Simulation summary

compound  symmetry  system  theory  remark  result  experiment
ScOI  C2/m  -  HSE06+D3  -  calculated bandgap energy 3.1 eV  -
TiWB4  P6/mmm  -  r2SCAN  -  volumetric mass density 8.88 g/cm^3; ΔE vs. competing phases 123 meV/atom; E_coh per atom 6.84 eV atom⁻¹; density of states at the Fermi energy 0.33 per eV per atom  -
La3CuO5  Pm  -  r2SCAN  -  average volume per atom 17 Å3/atom  -
terbium scandium nickel antimonide TbScNi2Sb2  P-4m2  H at an interstitial site  r2SCAN  4f moments left out  Eb of one added H atom -0.80 eV; ΔV_rel(H_i) 6.5 Å^3; total magnetic moment of the cell with one extra H atom relative to the pristine cell 0.00 μ_B  -
Nd-Cu-Al compound Nd3CuAl5  P-62m  H at an interstitial site  r2SCAN  4f moments left out  Eb of one added H atom 0.72 eV; ΔV_rel(H_i) 0.6 Å^3; total magnetic moment of the cell with one extra H atom relative to the pristine cell 0.00 μ_B  -
potassium lithium arsenide KLi2As  P63/mmc  -  r2SCAN  -  average volume per atom 24 Å3/atom  -
yttrium tantalum carbide YTaC2  Pmmn  -  r2SCAN  -  average volume per atom 15 Å3/atom  -
Rh3Sn/Rh(111) under −1% strain at 180 °C and 100 Pa  -  -  RPBE  counted from water less hydrogen  energy of adsorbed oxygen 1.03 eV  -
potassium indium oxide KInO2  R-3m  -  r2SCAN  -  enthalpy of formation -1.8 eV atom⁻¹  -
Nb2HSe4  Pmma  -  r2SCAN  -  maximum on-site magnetic moment 0.21 μ_B; μ0M 0.07 T; Fermi-level spin polarization magnitude 47 %; energetic preference for ferromagnetism over the lowest-lying alternative ordering 0.0 meV per magnetic atom  -
radium copper nitride RaCuN  P42/mmc  -  HSE06  -  calculated bandgap energy 0.0 eV  -
gadolinium zirconium antimonide GdZrSb  I4/mmm  -  r2SCAN+rVV10  the magnetic order is undecided  net spin moment 2.6 μB/atom  -
cesium carbide Cs3C8  R-3m  (0001) face  r2SCAN+rVV10  -  surface energy per unit area 0.1 J/m2  -
thallium tin sulfide Tl2Sn2S5  C2/c  -  r2SCAN+rVV10  -  calculated bandgap energy 1.6 eV  band gap 1.17 eV
TlBO3  Cmcm  -  r2SCAN+rVV10  -  average volume per atom 12 Å3/atom  -
C: diamond with 1 N, 2 Si and 1 H added, and 4 C removed, in charge state −1, structure 554f88  -  -  Ours   (PBEsol)  -  energy difference ΔE with respect to the starting configuration 1.21 eV  -
N-(dimethylgermyl)dimethylamine at a process temperature of 350 °C  -  -  B3LYP-D3(BJ) saddle energies with OrbMol vibrations in transition-state theory  -  base-10 logarithm of the selectivity for oxide 7.33  -
CsZr2AsTe2  P-3m1  face: (0 0 1)  r2SCAN, with faces that a learned potential relaxed and DFT didn't  -  energy of formation of a 5 nm nanocrystal based on surface slabs optimised with an ML potential instead of DFT -1.111 eV atom⁻¹  -
potassium barium magnesium fluoride KBaMgF5  P4/nmm  -  r2SCAN  -  volumetric mass density 4.15 g/cm^3; ΔE vs. competing phases 29 meV/atom; E_coh per atom 4.90 eV atom⁻¹  -
Er-Rh-In compound ErRhIn5  P4/mmm  -  r2SCAN  -  average volume per atom 23 Å3/atom  -
Th2COF2(001) surface  P2/m  -  DD-RSH-CAM, with the vacuum from r2SCAN+rVV10  -  E_vac − E_VBM (DD-RSH-CAM) 3.65 eV; DD-RSH-CAM electron affinity 0.90 eV  -
palladium platinum germanide PdPtGe  Pnma  (301) face  r2SCAN  -  workfunction 4.9 eV  -
CeOs2RhB2  Cmmm  -  r2SCAN  -  average volume per atom 13 Å3/atom  -
450 °C-grown Ge with 10^20.21/cm³ Be doping and 10^15/cm³ C co-doping  -  -  VASP (PBEsol with hybrid band edges)  in holes, at the solubility limit  log10 of the maximum achievable doping in cm⁻³ 13.57  -
NbS2I2  P-1  -  an optimally tuned hybrid (PBE-based)  -  tuned percentage of short-range HF exchange 8.5 %; WF spread Ω for the orbital used to tune the hybrid 3.26 Å²  -
Br|Si2|H at +0.7% strain with 25×10¹² electrons per cm²  -  -  Quantum ESPRESSO (PBE, charged gate)  -  Stark shift of Eg 30 meV  -
Nd4O4Se3  Amm2  -  r2SCAN  -  modulus of elasticity in shear 35 GPa; Young's modulus 92 GPa  -
beryllium-doped BAs with a dopant concentration of 10^19.51 cm⁻³, grown at 800 °C and anion share 1  -  -  HSE (25% exact exchange, 33% in cubic BN) defect energies in mass action  an upper limit  log₁₀ of the concentration of compensating charges in cm⁻³ 12  -
CdTh(AsO4)2  I-4m2  -  r2SCAN+rVV10  -  m*_DOS,e 0.41 m₀; minimum directional electron effective mass 0.37 m₀; effective electron mass mn* in the direction of largest mass 0.44 m₀; energy of the next band above the CBM at the same k-point, relative to the CBM 2.21 eV; valence-band DOS effective mass 10.23 m₀; smallest principal effective mass of holes 3.08 m₀  -
Ba5Pd4As4  I-4m2  -  PBEsol  -  enthalpy of formation -0.9 eV atom⁻¹  -
surface made up of HO–Si–O–Si–H dimer units  -  -  VASP (PBE, half hole)  -  oxygen 1s binding-energy shift ΔEB 0.32 eV; ΔBE(Si 2p, left atom) 1.76 eV; ΔEB(Si 2p) of the right atom 1.18 eV  -
Si: silicon with 3 B added and 1 Si removed, in charge state −1, structure 6aa572  -  -  Ours   (PBEsol)  -  energy difference ΔE with respect to the starting configuration 0.09 eV  -